DFT results

HSE06 hybrid DFT run on rutile TiO2, wavelength: 589 finished: refractive index at 589 nm on HSE06's bands = 2.44, birefringence at 589 nm on HSE06's bands = 0.194
HSE06 hybrid DFT run on Ca(N3)2 (Fddd, No. 70), wavelength: 589 finished: refractive index at 589 nm on HSE06's bands = 1.91, birefringence at 589 nm on HSE06's bands = 0.687
HSE06 hybrid DFT run on Bi6TiO8(PO4)2 (C2, No. 5), wavelength: 589 finished: refractive index at 589 nm on HSE06's bands = 2.16, birefringence at 589 nm on HSE06's bands = 0.063
HSE06 hybrid DFT run on CsTaSBr4 (C2, No. 5), wavelength: 589 finished: refractive index at 589 nm on HSE06's bands = 2.06, birefringence at 589 nm on HSE06's bands = 0.086